DFT results

monoclinic ZrO2, Mg_Zr–V_O center, charge -1, spin 1/2, on the O site with 3 Zr at a mean 2.09 Å, about C1 symmetry, nucleus: Mg with 6 O at 2.04 to 2.36 Å, part of the defect, 4.22 Å from the atom with the most spin; hybrid DFT (HSE06) (remark: the isotropic part lacks core polarization); principal value of A(²⁵Mg) with the lowest magnitude: -2.09 MHz; principal value of A(²⁵Mg) with the second-largest magnitude: -2.10 MHz; ²⁵Mg HFC principal component A_ii (largest in magnitude): -3.16 MHz
Zn4SeS3 (P-43m), Ti on Zn's site, an ordered alloy, in the growth that favours it most, with chemical potentials relative to the elements of -1.58 eV for Ti and -0.23 eV for Zn; r²SCAN with HSE06 band edges (remark: not checked against measurements); ΔE_f(q = +2) with the Fermi energy at the VBM: -1.29 eV; ΔE_f(q = +1) with the Fermi energy at the VBM: -0.41 eV; ΔE_f(q = 0) with the Fermi energy at the VBM: 1.40 eV; ΔE_f(q = -1) with the Fermi energy at the VBM: 5.07 eV; ΔE_f(q = -2) with the Fermi energy at the VBM: 8.18 eV; energy of defect formation with the Fermi level at the gap centre: 1.11 eV
Ta2C (P-3m1, no. 164), point defect Pd_Ta; optB86b-vdW on r²SCAN geometries (remark: not checked against measurements); dissolution energy of Pd with elemental bulk Pd and Ta as reference states: 2.50 eV
amorphous In-Ga-Zn-O (In:Ga:Zn = 4:1:1), O atom (bonded to 2 In, 1 Ga and 1 Zn; 2.48 Å from the defect) at interstitial H (charge -1; as H on metal; nearest metals Ga at 1.6 Å, Zn at 1.8 Å, In at 2.5 Å, Zn at 2.7 Å and Ga at 3.1 Å); LAK on r²SCAN geometries (remark: such values missed their lab check; a learned potential made the glass; usually not the lowest form at this charge; includes a lasting rearrangement of the glass); C_Q(¹⁷O): 3.01 MHz
rhombohedral LaAlO3 (R-3c, no. 167), point defect Mo_i; DFT (r2SCAN); shortest Mo–O bond length, q = 0: 2.12 Å; shortest Mo–O bond length, q = -1: 2.14 Å; shortest Mo–O bond length, q = -2: 2.21 Å
wurtzite AlN, C_N–Ga_Al center, charge +1, spin 1, about C1 symmetry, nucleus: Ga with 3 N at 1.90 to 1.94 Å and 1 C at 2.00 Å, part of the defect, 2.0 Å from the atom with the most spin; hybrid DFT (HSE06) (remark: the isotropic part lacks core polarization); ⁶⁹Ga principal hyperfine coupling constant (smallest in magnitude): -60.0 MHz; intermediate-magnitude principal value of the ⁶⁹Ga hyperfine tensor: -91.2 MHz; gallium-69 hyperfine parameter along the principal axis of strongest coupling: -91.7 MHz
clean (010)-oriented β-Ga2O3 slab, reaction Ga* + 3 HCl(g) + NMe3(g) → Ga vacancy holding 3 H + GaCl3(NMe3)(g) at a top Ga atom (originally bonded to 3 O), 1.37 nm² cell; rev-vdW-DF2//r²SCAN+rVV10 (remark: not checked against measurements; the surface is metastable, as it has a lower form); overall reaction energy per atom removed: -5.28 eV
reaction NiCp2* → Ni(cyclo[CCHCHCHCH])(Cp)* + H* on Ni/Si-terminated NiSi(111) precovered with 2.6 N(CH3)2 per nm², 1.54 nm² cell; rev-vdW-DF2; transition-state C–H bond length for the bond being broken: 1.55 Å; rigid-slab imaginary frequency at the first-order saddle point, given as a positive number: 876 cm^-1; total net Bader charge of the adsorbed species in the TS geometry: -0.83 e; zero-point vibrational energy correction to the forward reaction barrier: -0.20 eV